Simulation summary

When O_i in low-density a-InGaZnO4 (ρ = 4.75 g/cm³) (at a site where it rests at charge 0 as a peroxide ion, with O bonded to Ga at 1.89 Å, In at 2.15 Å, and O bonded to Zn at 2.05 Å, In at 2.22 Å, Fermi level at the conduction band minimum, against ½O2) is calculated with HSE06 (relaxed in HSE06) (remark: a learned potential made the glass; not checked against measurements, and a related check on crystals missed; one site in one model; includes a lasting rearrangement of the glass; a lower form of another sort isn't counted), the formation energy (charge -1) is 0.25 eV.
We ran RPBE//rev-vdW-DF2 on IrI2 on Ir(111) (remark: the same calculation in rev-vdW-DF2 missed its lab check) and found that its formation energy (against Ir(s), HI(g) and H2(g)) is -1.16 eV.